Simulation summary

We ran r2SCAN meta-GGA on monoclinic Ga₄PAsBiSb (space group Pm) and found that its E_f is -0.21 eV per atom.
When trigonal TlCdCrCl₆ (space group P312) is calculated with GGA-PBEsol, the E_f is -1.10 eV per atom.
When Hg2NCl (space group P63/mmc) is calculated with r2SCAN meta-GGA, the E_f is 0.05 eV per atom.
When tetragonal Nb₅Ir₄Pd (space group P4/mmm) is calculated with optB88-vdW (remark: doubtful: it includes the strain energy of another functional's geometry), the E_f is -0.52 eV per atom.
We ran HSE06+D3(BJ) on triclinic C₄N₅Se₃ (space group P1̄) and found that its E_f is 0.54 eV per atom.
When rhombohedral InGa₂Al₃P₆ (space group R3) is calculated with DFT-LDA, the E_f is -0.46 eV per atom.
When trigonal ZnAl₂GeO₆ (space group P3̄m1) is calculated with DFT-LDA (remark: doubtful: it includes the strain energy of another functional's geometry), the E_f is -2.50 eV per atom.
We ran SevenNet-0 (machine-learned potential) on rhombohedral CrNiCo₄Al₂ (space group R3̄m) and found that its E_f is -0.32 eV per atom.
When rhombohedral SrZnGe₂O₆ (space group R3̄) is calculated with r²SCAN+D3(BJ)-ATM, the E_f is -2.11 eV per atom.
When rhombohedral NiPt₂Cu₄ (space group R3m) is calculated with GGA-PBEsol, the E_f is 0.01 eV per atom.
When HoNi3B2 (space group P6/mmm) is calculated with GGA-PBEsol (remark: not the ground state), the E_f is -0.48 eV per atom.
When monoclinic CoCu₂Sn₄ (space group C2/m) is calculated with GGA-PBEsol, the E_f is -0.08 eV per atom.
When monoclinic Y₅Si₂O₁₂ (space group C2/m) is calculated with r2SCAN meta-GGA, the E_f is -3.52 eV per atom.
We ran PET-OMAD-S (machine-learned potential) on CdHg4S2Se3 (space group Imm2) and found that its E_f is -0.27 eV per atom.
We ran SevenNet-l3i5 (machine-learned potential) on tetragonal V₅RuFe₄ (space group P4/mmm) and found that its E_f is -0.21 eV per atom.
We ran TM on rhombohedral InYPo₂ (space group R3̄m) and found that its E_f is -0.73 eV per atom.